DFT results

crystal & symmetry & system & theory & remark & result \\
\hline
ScIr3B & Pm-3m & r2SCAN structure & r²SCAN+SOC + Boltzmann transport with a constant mean free path & the same calculation in r2SCAN missed its lab check & n$_{H}$(295 K) from the magnitude of the mean Hall coefficient 13.5 ×10²² cm⁻³; Hall-effect mobility at 295 K per nm of carrier mean free path 0.329 cm²/Vs \\
amorphous In-Ga-Zn-O (In:Ga:Zn = 3:1:2) & - & In atom (bonded to 5 O and 1 H; to 6 O without the defect; 2.31 Å from the defect) at an O vacancy holding one H (charge +1; as H on metal; the missing O was bonded to 4 In; nearest metals In at 2.1 Å, In at 2.3 Å, In at 2.3 Å, In at 2.5 Å and Ga at 3.5 Å) & r2SCAN & not checked against measurements; a learned potential made the glass; without the cell's charged background, about 0.2 eV higher per unit of positive charge; with the core hole its sign may differ & initial-state chemical shift of the In 1s binding energy from its mean in the defect-free film 0.41 eV; initial-state ΔBE(In 1s) vs. the same atom without the defect 0.43 eV \\
Ta(NMe2)5 adsorbed on Mo(110), with half a layer of O in threefold hollows (2×1) & - & coverage 0.89 per nm², intact & r²SCAN+rVV10 & not checked against measurements; at best metastable, as a reacted form is lower in r2SCAN+rVV10 & ΔE$_{ads}$ (negative means binding) -1.45 eV \\
silicon & #227 & (111) cleavage with Te replacing Si atoms at the fracture plane, 1.95 Te per nm² or 1 per 4 primitive cells of the plane, neutral cell, cut between atomic planes 2.36 Å apart & r2SCAN & - & traction at a rigid opening displacement of 0.25 Å 14.1 GPa; traction at a rigid opening displacement of 0.45 Å 16.9 GPa; traction at a rigid opening displacement of 0.65 Å 16.1 GPa; traction at a rigid opening displacement of 0.9 Å 14.1 GPa; traction at a rigid opening displacement of 1.4 Å 9.00 GPa; traction at a rigid opening displacement of 2.2 Å 2.10 GPa \\
Cu in place of one Si atom 4.5 Å below the Si-terminated hexagonal MoSi2(10-11) surface & - & - & rev-vdW-DF2 & this method missed its lab check on pure metals & Cu-for-Si substitution energy vs. solid copper and silicon 1.09 eV \\
COOH* → CO* + OH* on Al/Ni-terminated NiAl(110) & - & - & harmonic transition-state theory on RPBE//rev-vdW-DF2 & - & log10 of the forward rate constant in s⁻¹ at 200 °C 7.6; log10 of the forward rate constant in s⁻¹ at 300 °C 8.5; log10 of the forward rate constant in s⁻¹ at 400 °C 9.2; log10 of the reverse rate constant in s⁻¹ at 300 °C, per site at unit coverages 1.1 \\
underdense amorphous InGaZnO$_{4}$ of density 5.24 g/cm³ & - & Zn atom (bonded to 4 O; 3.24 Å from the defect) at interstitial H (charge +1; as a hydroxyl; nearest metals In at 2.4 Å, In at 2.6 Å, Ga at 2.9 Å, Ga at 3.0 Å and Zn at 3.2 Å) & HSE06 on r²SCAN geometries & such values missed their lab check; a learned potential made the glass & nuclear quadrupole coupling constant C_Q of ⁶⁷Zn 23.1 MHz \\
reaction 1/2 [RuCl2(CO)3]2(g) + 1/3 B2H6(g) → Ru(s) + 2/3 BCl3(g) + 3 CO(g) + H2(g) & - & - & rev-vdW-DF2 & this method missed its lab check, putting depositions too far uphill & electronic contribution to the reaction energy 2.24 eV; reaction free energy at 200 °C with each gas at 1 bar -0.66 eV; reaction free energy at 300 °C with each gas at 1 bar -1.19 eV; reaction free energy at 400 °C with each gas at 1 bar -1.72 eV \\
W substituting for one Si atom in the outermost atomic layer of Si-terminated PtSi(011) & - & axes b < a < c, W relaxes off the site & r²SCAN+rVV10 on rescaled rev-vdW-DF2 geometries & the same calculation in rev-vdW-DF2 missed its lab check on pure metals & W-for-Si substitution energy vs. solid tungsten and silicon 3.57 eV; ΔE$_{seg}$ (this site minus the equivalent site at 5.1 Å depth) -0.26 eV \\
amorphous In-Ga-Zn oxide (In:Ga:Zn = 2:1:2) & - & Ga atom (bonded to 4 O; to 5 O without the defect; 3.04 Å from the defect) at interstitial H (charge -1; as H on metal; nearest metals Ga at 1.7 Å, In at 1.9 Å, In at 3.0 Å, Ga at 3.0 Å and In at 3.2 Å) & r2SCAN & such values missed their lab check; a learned potential made the glass; usually not the lowest form at this charge & NQCC C_Q for Ga-71 32.1 MHz; EFG tensor asymmetry 0.27 \\
gas-phase ion-pair formation e⁻ + ZrCp2Cl2 → ZrCpCl2⁺ + Cp⁻ + e⁻ & - & - & ωB97M-V//ωB97X-D3(BJ) & not checked against measurements & 0 K thermochemical limit for the reaction 8.88 eV \\
gas-phase dissociative electron attachment e⁻ + GeMe2F2 → GeMe2F + F⁻ & - & - & PBE0-D3(BJ)//ωB97X-D3(BJ) & not checked against measurements & 0 K thermochemical limit for the reaction 2.34 eV \\
nitrogen-on-oxygen substitutional defect in In$_{2}$O$_{3}$ (amorphous) & - & at an O site originally bonded to In at 2.02 Å, In at 2.10 Å, In at 2.16 Å, Fermi level at the conduction band minimum, against ½N2 and ½O2 & HSE06 & a learned potential made the glass; not checked against measurements, and a related check on crystals missed; a single hole may be bound too weakly; one site in one model & charged-state formation energy (q = 0) 4.56 eV \\
sapphire (aluminium oxide) & - & O self-interstitial (O$_{i}$), charge +2, spin 1, about C1 symmetry, nucleus: O with 1 O at 1.33 Å and 3 Al at 1.88 to 2.18 Å, 1.33 Å from the atom with the most spin & HSE06 & a lower, rearranged state exists; the ground state is unsure & principal component of A(¹⁷O) with the smallest absolute value -0.17 MHz; ¹⁷O principal hyperfine coupling constant (middle by magnitude) 14.4 MHz; ¹⁷O A-tensor eigenvalue of largest magnitude -53.9 MHz; core contribution to the ¹⁷O Fermi contact term 19.7 MHz \\
Ge(100)-(2×1), with one H on each dimer atom & - & etch step (*Ge)2(*GeH)GeF + H2O(g) → (*Ge)2GeF(OH) + *GeH2 (H2O breaking the Ge-Ge dimer bond), 1.28 nm² cell & transition-state theory on r²SCAN+rVV10 & this method missed its lab check on barriers & common logarithm of the rate in s⁻¹ per empty site for crossing the barrier from the gas at 1 Torr and 25 °C -9.5; common logarithm of the rate in s⁻¹ per empty site for crossing the barrier from the gas at 1 Torr and 250 °C -4.4; common logarithm of the rate in s⁻¹ per empty site for crossing the barrier from the gas at 1 Torr and 600 °C -1.6; common logarithm of the rate coefficient in s⁻¹ for crossing the barrier from the adsorbed state at 25 °C -5.8; common logarithm of the rate coefficient in s⁻¹ for crossing the barrier from the adsorbed state at 250 °C 1.6; common logarithm of the rate coefficient in s⁻¹ for crossing the barrier from the adsorbed state at 600 °C 5.5 \\
CCN(ads) → C2(ads) + N(ads) on Al-terminated γ-TiAl(110) & - & - & harmonic transition-state theory on RPBE//rev-vdW-DF2 & - & log10 of the forward rate constant in s⁻¹ at 200 °C 7.4; log10 of the forward rate constant in s⁻¹ at 300 °C 8.4; log10 of the forward rate constant in s⁻¹ at 400 °C 9.2; log10 of the reverse rate constant in s⁻¹ at 300 °C, per site at unit coverages 1.9 \\
near-interfacial V_O in an amorphous Al$_{2}$O$_{3}$/SiO$_{2}$ bilayer, both layers amorphous & - & 1.2 Å into the amorphous Al2O3 from interface 2, at a site bonded to 2 Al & HISS & one site in one model; a metastable level in HSE06; includes a wider rearrangement of the stack; not converged with the cell's size; a lower structure may be missing; the same calculation in HSE06 missed its lab check & thermodynamic charge-state transition energy (+2/+1) measured from the valence band top of amorphous Al$_{2}$O$_{3}$ 3.78 eV \\
substrate-free ultrathin film of anatase-type TiO$_{2}$ (parent space group I41/amd, (001) orientation, 6 cation layers) & - & 2×2 cell, with 8 H2O taken up on each face per 57 Å² cell & r²SCAN+rVV10 & not checked against measurements & mean bond length of surface oxygen with 2 cation neighbours 1.84 angstrom; mean Bader charge of 2-coordinate oxygen at the surface -1.11 e; mean bond length of surface oxygen with 3 cation neighbours 1.97 angstrom; mean Bader charge of 3-coordinate oxygen at the surface -1.19 e; average metal–OH bond length of surface μ_1-OH 1.94 angstrom; average Bader charge of surface OH bonded to 1 cation -0.64 e \\
the aqueous cleavage of the Si-O bond of Si(OSiH3)(OH)2-OSiH3 (a cluster model of SiO2) by water (helped by HF) & - & 3 further explicit waters, etchant at 1 mol/L, associative path & ωB97M-V/SMD//B3LYP-D4 & this method missed its lab check & G(reactant complex) − G(separated reactants) at 25 °C 21.7 kJ mol⁻¹; Gibbs free energy change at 25 °C from the separated reactants to transition state 1 (Si-O bond-forming step) 62.8 kJ mol⁻¹; free energy of intermediate 1 (adduct) at 25 °C with respect to the separated reactants 61.2 kJ mol⁻¹; ΔG(TS2, 3 H transfers) vs. separated reactants at 25 °C 89.9 kJ mol⁻¹; ΔG(separated reactants → adduct Int2) at 25 °C 87.3 kJ mol⁻¹; free energy of adduct intermediate IM3 with respect to the isolated reactants at 25 °C 87.8 kJ mol⁻¹ \\
gas-phase dipolar dissociation e⁻ + BCl$_{3}$(NH$_{3}$) → BCl$_{3}$⁻ + NH$_{3}$⁺ + e⁻ & - & - & ωB97M-V//ωB97X-D3(BJ) & not checked against measurements & 0 K thermochemical limit for the reaction 10.70 eV \\
gaseous AsH(NMe2)⁺ & - & cation of: (dimethylamido)hydridoarsenic & ωB97M-V//ωB97X-D3(BJ) & - & multiplicity of the most stable spin state 1 \\
zinc-blende SiGe & F-43m & Hg on Si's site, an ordered alloy, net spin 3 μB at charge +1 and 2 μB at charge 0 & DD-r²SCAN & the spin is unsure; such values missed their lab check & reorganization energy in charge state +1, from the optimized geometry of charge state 0 0.07 eV; Huang–Rhys factor on the q = +1 potential energy surface, starting from the q = 0 structure 4.2; effective phonon frequency ħΩ for charge state +1 in the +1/0 configuration coordinate diagram 17 meV; reorganization energy in charge state 0, from the optimized geometry of charge state +1 0.06 eV; Huang–Rhys factor on the q = 0 potential energy surface, starting from the q = +1 structure 3.7; effective phonon frequency ħΩ for charge state 0 in the +1/0 configuration coordinate diagram 17 meV \\
aqueous scission of the scandium–nitrogen bond in Sc(OH)$_{2}$(H$_{2}$O)-NHSc(OH)$_{2}$(H$_{2}$O) (a molecular model for ScN) by HF in the presence of H$_{3}$O⁺ & - & 3 further explicit waters, etchant at 1 mol/L, its parts already together, a path on which the metal first binds the new group & ωB97M-V/SMD//B3LYP-D4 & this method missed its lab check; the change with temperature is unreliable; rough, as its top isn't a saddle; the metal has fewer neighbors than in many solids, so may react far more easily than its film; the metal may hold too few waters; ωB97M-V's barriers on metals are below measured ones; forms with a further bridge, which can be much lower, were left out & Δ‡G at 80 °C (greatest increase from the reactants or any preceding local minimum) 68.8 kJ mol⁻¹; per-bond log10 TST rate (rate in s⁻¹) for 1 M preassociated etchant at T = 80 °C 2.7 \\
a 4-atom Cu cluster on Cu(111) & - & lowest form found, unreacted with the surface & RPBE & the same calculation in r2SCAN+rVV10 missed its lab check & cluster binding energy per atom vs. separated adatoms on the surface (positive = bound) 0.21 eV; energy to remove one atom from the cluster as an isolated adatom 0.41 eV; formation energy per metal atom (reference: bulk metal) 0.49 eV; per-atom atomisation energy of the adsorbed cluster into gas-phase atoms, leaving the clean slab 2.55 eV; dissociation energy into adsorbed 2-atom and 2-atom clusters 0.57 eV \\
fluorinated MgO(111), with 13.1 bridging F per nm² & - & surface Mg atom (bonded to 3 F and 3 O; 1.0 Å below the surface's top heavy atom; one of 12 alike) & r²SCAN+rVV10 & - & Mg–F bond length 1.96 angstrom; Mg–O bond length 2.10 angstrom \\
adsorbed H$_{2}$S on alpha-cristobalite SiO$_{2}$(101), 4.9 single SiOH/nm² & - & coverage 0.61 per nm², intact & CCSD(T)-corrected RPA+rSE//r²SCAN+rVV10 & this method missed its lab check & ΔE$_{ads}$ (negative means binding) -0.34 eV \\
1st TS for Ge-Si cleavage with HF$_{2}$⁻(aq) as the etching species and the Ge(SiH$_{3}$)F$_{2}$-SiH$_{3}$ cluster standing in for SiGe & - & 3 further explicit waters, etchant at 1 mol/L, associative path; at this point: Ge-O forms and 2 H transfers & ωB97M-V/SMD//B3LYP-D4 & - & Wiberg bond order between the central Ge and the leaving Si 0.94; IAO net charge q(Ge) of the central atom 0.93 e; IAO charge on the leaving Si 0.43 e; WBI of the forming Ge–O bond 0.35 \\
amorphous In-Ga-Zn-O (In:Ga:Zn = 10:1:1) & - & Ga atom (bonded to 5 O at 1.89 to 2.04 Å), defect-free, quenched sample 3 & HSE06 on r²SCAN geometries & such values missed their lab check; a learned potential made the glass & NQCC C_Q for Ga-71 -9.4 MHz \\
one Li atom on free-standing monolayer 1H-MoTe2 with O in place of one Te of the upper face & - & - & rev-vdW-DF2 on r²SCAN+rVV10 geometries & the same calculation in r2SCAN+rVV10 missed its lab check & E$_{bind}$ at the most favourable binding site, free-atom reference, positive when bound 2.11 eV; saddle-point energy for passing through, measured from the free-atom limit 0.70 eV; relative energy of the deepest site (zero: adatom on pristine sheet) -0.79 eV; energy difference between the penetration transition state and an adatom on the pristine sheet, positive if the transition state is higher 2.03 eV \\
O$_{2}$ adsorption on the pristine TiN(111) slab with Ti termination & - & coverage 1.08 per nm², reacted: split into 2 × O (on Ti), 1 O-O bond opened & vdW-DF2 & the same calculation in r2SCAN+rVV10 missed its lab check & adsorption energy of the reacted state relative to the gas-phase molecule (negative if exothermic) -11.69 eV \\
a free-standing (110) film of 5 cation layers cut from tetragonal (P42/nmc) Hf0.5Zr0.5O2 & - & indexed on a 3.6 × 3.6 × 5.2 Å cell, Hf and Zr in alternate planes, bare & r²SCAN+rVV10 & not checked against measurements; the film left that phase as it relaxed, and what it became depends on the search & surface excess stress per side of the slab, parallel to the 5.06 Å cell axis (negative if compressive) 1.01 N/m; half the slab's total excess 2D stress perpendicular to the 5.06 Å lattice vector (tensile positive) 2.92 N/m; magnitude of the shear component of the excess stress per face along the 5.06 Å axis 0.18 N/m \\
ZrAl & #63 & 0.2 at.% excess Al & r²SCAN + transition-state theory with r²SCAN vibrations & this method missed its lab check on diffusion in compounds; a lower path may exist & E$_{a}$ of Al net-transport diffusivity (not tracer) at 300 °C, ∥ c 3.41 eV; lg D of Al parallel to c at 100 °C, mass-transport diffusivity rather than tracer diffusivity, D in cm² s⁻¹ -47.8; lg D of Al parallel to c at 300 °C, mass-transport diffusivity rather than tracer diffusivity, D in cm² s⁻¹ -31.8; lg D of Al parallel to c at 400 °C, mass-transport diffusivity rather than tracer diffusivity, D in cm² s⁻¹ -27.3; pre-exponential factor of the net-transport (non-tracer) diffusion coefficient of Al along the c axis 0.02 cm²/s; activation volume for net-transport (non-tracer) diffusion of Al along the c axis 0.18 atomic volumes \\